{"formula": "pristine Mo(110)", "case": "reaction Mo(cht)(CO)3 → Mo(cht)(CO)2* + CO* (Mo(cht)(CO)3 = tricarbonyl(cycloheptatriene)molybdenum) at a full inhibitor layer of 3-hexyne (bound by hexyne → C6H9* + ½ H2; 3.3 per nm²), in-plane cell area 1.54 nm²", "xc": "rev-vdW-DF2//r²SCAN+rVV10", "remark": "not checked against measurements", "reaction energy (from the separated reactants to the adsorbed products) [eV]": -0.13}
{"formula": "elementary step Ti(N(CH₃)₂)Cl₂* → TiCl₂* + N(CH₃)₂* over N–Ti-terminated TiN(100)", "xc": "optB88-vdW//rev-vdW-DF2", "remark": "this method puts whole depositions too far uphill", "reaction energy (each species adsorbed separately) [eV]": 0.94}
{"formula": "pristine Cu(111)", "case": "reaction Ru(EtCp)2 → Ru(EtCp)* + EtCp* (Ru(EtCp)2 = bis(ethylcyclopentadienyl)ruthenium) at a full inhibitor layer of iodoethane (bound by EtI → C2H5* + I*; 2.7 per nm²), less one molecule per cell,, in-plane cell area 1.48 nm²", "xc": "optB88-vdW//r²SCAN+rVV10", "remark": "not checked against measurements; the inhibitors move aside, over an unknown barrier", "reaction energy (from the separated reactants to the adsorbed products) [eV]": -0.11}
{"formula": "clean Si(001)-2×1 with rebonded SB steps", "case": "reaction SbH3(g) → SbH2* + H* (dissociative adsorption) at two neighbouring rebonded atoms at a step's foot (bare Si and bare Si), 4.73 nm² cell", "xc": "r²SCAN+rVV10", "remark": "not checked against measurements; a structure isn't fully relaxed; the steps were kept buckled, though a level form with spins is lower in some methods", "reaction energy (from the separated reactants to the product) [eV]": -2.82}
{"formula": "reaction Mo((CH3)3CN)2* → Mo((CH3)3CN)* + (CH3)3CN* on Si-terminated Mo3Si(110)", "xc": "optB88-vdW//rev-vdW-DF2", "remark": "this method puts whole depositions too far uphill", "reaction energy (each species adsorbed separately) [eV]": 0.34}
{"formula": "reaction Al(EtCp)* → Al* + (EtCp)* on Al/Ni-terminated NiAl(110)", "xc": "optB88-vdW//rev-vdW-DF2", "remark": "this method puts whole depositions too far uphill", "reaction energy (each species adsorbed separately) [eV]": 1.43}
{"formula": "the reaction H2* → 2 H* on Al-terminated θ-CuAl2(001)", "xc": "r²SCAN+rVV10//rev-vdW-DF2", "remark": "not checked against measurements", "reaction energy (each species adsorbed separately) [eV]": -0.10}
{"formula": "β-Si3N4(0001) with 6.0 OH and 6.0 NH per nm²", "case": "reaction OH* + EtOH → OEt* + H2O (EtOH = ethanol), 1.50 nm² cell", "xc": "optB88-vdW//r²SCAN+rVV10", "remark": "not checked against measurements; the slab has a lower form", "reaction energy (from the separated reactants to the adsorbed products) [eV]": -0.67, "reaction energy (from the separated reactants to the separated products) [eV]": -0.16, "desorption energy of the gaseous product [eV]": 0.51}
{"formula": "H-transfer step from adsorbed SiHCl₂ to the Ru(0001) surface, SiHCl₂* → SiCl₂* + H*", "xc": "rev-vdW-DF2", "remark": "not checked against measurements", "reaction energy (each species adsorbed separately) [eV]": -0.15}
{"formula": "CH₃CH(CH₃)O transfer from adsorbed AlH(CH₃CH(CH₃)O) to the Al-terminated Al₃Ti(110) surface (leaving adsorbed AlH)", "xc": "rev-vdW-DF2", "remark": "this method puts whole depositions too far uphill", "reaction energy (each species adsorbed separately) [eV]": 0.42}
{"formula": "amorphous SiO₂ dried to 1.4 free OH per nm², with strained Si atoms exposed", "case": "reaction aniline → NHPh* + H* (by N-H scission, opening one of the surface's Si-O bonds), in-plane cell area 1.45 nm²", "xc": "ωB97M-V//r²SCAN+rVV10 with a CCSD(T) cluster correction", "remark": "not checked against measurements; one patch of a glass that a learned potential made; the slab has a lower form", "reaction energy (from the separated reactants to the adsorbed products) [eV]": -2.07}
{"formula": "H-transfer step from adsorbed CH₂C to the Ir(211) surface, CH₂C* → CHC* + H*", "xc": "RPBE//rev-vdW-DF2", "remark": "not checked against measurements", "reaction energy (each species adsorbed separately) [eV]": -0.38}
{"formula": "reaction Co(acac)3* → Co(CH3C(O)CHC(CH2)O)(acac)2* + H* on Co/Si-terminated CoSi(100)", "case": "acac: acetylacetonate", "xc": "optB88-vdW//rev-vdW-DF2", "remark": "this method puts whole depositions too far uphill", "reaction energy (each species adsorbed separately) [eV]": -1.14}
{"formula": "the reaction Si2H6* → 2 SiH3* on Si-terminated C54-TiSi2(111)", "xc": "optB88-vdW//rev-vdW-DF2", "remark": "not checked against measurements", "reaction energy (each species adsorbed separately) [eV]": -0.30}
{"formula": "H-covered Ge(001)-2×1, with its top layer of Si", "case": "reaction H* + H* → H2(g) (recombinative desorption) with one atom from each of two neighbouring top atoms that aren't dimerised (SiH-H and SiH-H), in-plane supercell area 2.56 nm²", "xc": "HSE06-D3(BJ)//r²SCAN+rVV10", "remark": "not checked against measurements", "reaction energy (to the separated products) [eV]": 0.28, "reaction energy (to the adsorbed products, before desorption) [eV]": 0.25, "desorption energy of the gaseous product [eV]": 0.02}
{"formula": "SiF₃I* → SiF₂I* + F* step on the Ni-terminated δ-Ni₂Si(100) slab (axes b < a < c)", "xc": "r²SCAN+rVV10//rev-vdW-DF2", "remark": "not checked against measurements; a bond is so stretched that an adsorbate may be little more than its pieces", "reaction energy (each species adsorbed separately) [eV]": -0.77}
{"formula": "dissociation of adsorbed Mo(NH)F₄ into adsorbed MoNF₄ and H on Mo/N-terminated β-Mo₂N(001)", "xc": "RPBE//rev-vdW-DF2", "remark": "this method puts whole depositions too far uphill", "reaction energy (each species adsorbed separately) [eV]": 0.18}
{"formula": "amorphous HfSiO4", "case": "reaction Si-O + H2O → Si-OH + H-O of one molecule with one Si-O bond, at one 1.61 Å bond picked as typical, with the attacked Si bonded to 4 O, and the leaving O to 1 Si and 2 Hf at angles of 96° and 159° to the bond", "xc": "r²SCAN on r²SCAN+rVV10 geometries", "remark": "the same calculation in r2SCAN+rVV10 missed its lab check on reaction energies; a learned potential made the glass; other bonds change too; the search is unsure in glasses with a metal; the attacked bond doesn't fully break", "reaction energy (from the free gas and the empty glass, negative if favourable) [eV]": 0.27}
{"formula": "ligand detachment step Rh(CH₃C(O)CHC(CH₂)O)(CH3COCHCOCH3)* → Rh(CH3COCHCOCH3)* + CH₃C(O)CHC(CH₂)O* on Rh(111)", "case": "acac: acetylacetonate", "xc": "optB88-vdW//rev-vdW-DF2", "remark": "this method puts whole depositions too far uphill", "reaction energy (each species adsorbed separately) [eV]": 0.89}
{"formula": "the reaction AlBrI* → AlI* + Br* on Al-terminated γ-TiAl(110)", "xc": "rev-vdW-DF2", "remark": "this method puts whole depositions too far uphill", "reaction energy (each species adsorbed separately) [eV]": 0.22}
{"formula": "the reaction CH3CN* + O* → CH2CN* + OH* on Ni(111)", "xc": "RPBE//rev-vdW-DF2", "remark": "not checked against measurements", "reaction energy (each species adsorbed separately) [eV]": 0.72}
{"formula": "WF(ad) + H(ad) → W(ad) + HF(ad) on W(110)", "xc": "rev-vdW-DF2", "remark": "this method puts whole depositions too far uphill", "reaction energy (each species adsorbed separately) [eV]": 2.24}
{"formula": "amorphous Al2O3 with 7.2 OH per nm²", "case": "reaction O-H* + Ru(EtCp)2 → O-Ru(EtCp)* + EtCpH (Ru(EtCp)2 = bis(ethylcyclopentadienyl)ruthenium) at a full inhibitor layer of ethanol (bound by EtOH + OH* → C2H5O* + H2O; 5.4 per nm²), less one molecule per cell,, 1.11 nm² cell", "xc": "r²SCAN+rVV10", "remark": "not checked against measurements; one patch of a glass that a learned potential made; the slab has a lower form", "reaction energy (from the separated reactants to the adsorbed products) [eV]": 1.51, "reaction energy (from the separated reactants to the separated products) [eV]": 2.15}
{"formula": "Cl-transfer step from adsorbed SiClCH₃ to the Co(0001) surface, SiClCH₃* → SiCH₃* + Cl*", "xc": "RPBE//rev-vdW-DF2", "remark": "not checked against measurements", "reaction energy (each species adsorbed separately) [eV]": -0.42}
{"formula": "*MoI₄ + *SiH₃ → *MoI₃ + *SiH₃I on Si-terminated tetragonal-phase MoSi₂(112)", "xc": "r²SCAN+rVV10//rev-vdW-DF2", "remark": "this method puts whole depositions too far uphill", "reaction energy (each species adsorbed separately) [eV]": -0.61}
{"formula": "the reaction AlH2F* → AlH2* + F* on Al-terminated Al3Ta(110)", "xc": "r²SCAN+rVV10//rev-vdW-DF2", "remark": "this method puts whole depositions too far uphill", "reaction energy (each species adsorbed separately) [eV]": 0.73}
{"formula": "hydroxylated HfO₂ (monoclinic) (1̄11), 2.3 terminal + 2.3 bridging OH/nm^2", "case": "reaction O-Hf(NMe2)3* + O3 → O-Hf(NMe2)2(NMeCH2-OOOH)* (oxidant's insertion; following O-H* + Hf(NMe2)4 → O-Hf(NMe2)3* + HNMe2; the grafted Hf is bonded to two O of the surface), in-plane supercell area 1.31 nm²", "xc": "HSE06-D3(BJ)//r²SCAN+rVV10", "remark": "not checked against measurements", "reaction energy (from the separated reactants to the product) [eV]": -2.44}
{"formula": "SiH₄_ads + Cl_ads → SiH₃_ads + HCl_ads over IrSi(011) with Si termination (cell axes b < a < c)", "xc": "r²SCAN+rVV10//rev-vdW-DF2", "remark": "not checked against measurements", "reaction energy (each species adsorbed separately) [eV]": -0.25}
{"formula": "Ni(CO)₃* → Ni(CO)₂* + CO* on Ni/Si-terminated NiSi(111)", "xc": "RPBE//rev-vdW-DF2", "remark": "this method puts whole depositions too far uphill", "reaction energy (each species adsorbed separately) [eV]": -0.56}
{"formula": "transfer of one CH₃ group from adsorbed Al(Me-amd)(CH₃)₂ to the Al/Co-terminated CoAl(110) surface to leave adsorbed Al(Me-amd)(CH₃)", "case": "Me-amd: N,N'-dimethylacetamidinate", "xc": "RPBE//rev-vdW-DF2", "remark": "this method puts whole depositions too far uphill; a bond is so stretched that an adsorbate may be little more than its pieces", "reaction energy (each species adsorbed separately) [eV]": -0.47}
{"formula": "surface step SiHCl₃(ads) → SiHCl₂(ads) + Cl(ads) on CsCl-structured RuSi(110) with mixed Ru/Si termination", "xc": "rev-vdW-DF2", "remark": "not checked against measurements", "reaction energy (each species adsorbed separately) [eV]": -1.06}